Computed values

(110)-oriented Mo with a (2×1) superstructure of O in threefold hollows (one O per two surface Mo atoms), reaction [C6H6N]* + MoO2Cl2 → Cl* + [C6H6N]MoO2Cl at a full inhibitor layer of aniline (bound by aniline → C6H6N* + ½ H2; 3.9 per nm²), 1.82 nm² periodic slab model by r2SCAN+rVV10 (remark: not checked against measurements) -> reaction energy (from the separated reactants to the adsorbed products) -0.43 eV, reaction energy (from the separated reactants to the separated products) 0.21 eV
bare W(110) surface, reaction [C4H9S]* + LaCp3 → C5H5* + [C4H9S]La(C5H5)2 (LaCp3 = tris(cyclopentadienyl)lanthanum) at a full inhibitor layer of butanethiol (bound by BuSH → C4H9S* + ½ H2; 6.1 per nm²), supercell area 1.48 nm², p_gas = 10 Pa by transition-state theory on rev-vdW-DF2//r2SCAN+rVV10 (remark: not checked against measurements; an inhibitor lifts off the surface, over an unknown barrier; from a constrained structure, not a true saddle; the final products' energy is unknown; with estimated vibrations) -> log10 of the net rate per site in s⁻¹, ignoring competing reactions (150 °C) -89.2, log10 of the net rate per site in s⁻¹, ignoring competing reactions (250 °C) -72.7, log10 of the net rate per site in s⁻¹, ignoring competing reactions (350 °C) -61.4
TiN(111) covered by a complete O layer continuing the N sublattice, with H on one third of the O atoms, bis(tert-butylimido)bis(dimethylamido)molybdenum adsorbed, 1.62 nm² periodic slab model by r2SCAN+rVV10 -> shortest distance from the molecule's N to the surface's H 1.49 Å, elongation of the molecule's most stretched Mo-N bond on adsorption 4 %, net Bader charge of the adsorbed molecule 0.15 e
amorphous MoO3 with 4.1 OH per nm² (a model of molybdenum's native oxide), tetrakis(dimethylamido)hafnium adsorbed on a full inhibitor layer of bis(dimethylamino)dimethylsilane (bound by SiMe2(NMe2)2 + H* → SiC4H12N* + C2H7N; 2.0 per nm²), 1.46 nm² cell by rev-vdW-DF2//r2SCAN+rVV10 (remark: not checked against measurements; includes a rearrangement of the surface; one patch of a glass that a learned potential made) -> molecular adsorption energy (negative if bound) -0.92 eV
amorphous TiO2 at an OH density of 4.1 nm⁻², with the O-Ru(C5H5)(CO)2* product of RuCpEt(CO)2 + O-H* → O-Ru(C5H5)(CO)2* + C2H6, reaction Ru(C5H5)(CO)2* + H2 → RuH(C5H5)(CO)2* + H* (with that H on an atom that held the fragment), supercell area 1.46 nm², p_gas = 10 Pa by transition-state theory on HSE06-D3(BJ)//r2SCAN+rVV10 (remark: not checked against measurements; one patch of a glass that a learned potential made) -> Arrhenius activation energy of the reaction from the adsorbed state (250 °C) 1.31 eV, log10 of the rate constant of the reaction from the adsorbed state in s⁻¹ (250 °C) -0.9, log10 of the forward rate per site in s⁻¹, ignoring the reverse reaction (250 °C) -8.6
bare Ru(0001) surface, Si(NCO)4 adsorbed, 1.01 nm² periodic slab model by transition-state theory on optB88-vdW//r2SCAN+rVV10 (remark: not checked against measurements) -> Arrhenius activation energy of molecular desorption (250 °C) 2.31 eV, log10 of the rate constant of molecular desorption in s⁻¹ (150 °C) -4.6, log10 of the rate constant of molecular desorption in s⁻¹ (250 °C) 0.7, log10 of the rate constant of molecular desorption in s⁻¹ (350 °C) 4.3, log10 of the rate constant of molecular desorption in s⁻¹ (450 °C) 6.8
chlorinated m-HfO2(-111) (2.3 terminal Cl/nm², 6.9 bridging Cl/nm²), RuO4 adsorbed, 1.31 nm² periodic slab model by r2SCAN+rVV10 (remark: not checked against measurements; includes the strain of a crowded layer) -> molecular adsorption energy (negative if bound) -0.37 eV
Si0.5Ge0.5(100), with OH on each dimer's Si and H on its Ge, on alternate sides of the row, reaction Ru(tmm)(CO)3 → Ru(tmm)(CO)2* + CO (Ru(tmm)(CO)3 = tricarbonyl(trimethylenemethane)ruthenium) at a full inhibitor layer of (dimethylamino)trimethylsilane (bound by SiMe3(NMe2) + H* → SiC3H9* + C2H7N; 3.3 per nm²), less one molecule per cell,, 1.22 nm² cell, gas at 10 Pa by transition-state theory on optB88-vdW//r2SCAN+rVV10 (remark: not checked against measurements; a spectator ligand has slipped on or left its metal; from a constrained structure, not a true saddle; one random arrangement of the alloy; the constraint may raise the top; the true top may be higher; with estimated vibrations) -> Arrhenius activation energy of the reaction from the adsorbed state (250 °C) 1.92 eV, log10 of the rate constant of the reaction from the adsorbed state in s⁻¹ (250 °C) -6.4, log10 of the reaction probability per collision (250 °C) -17.9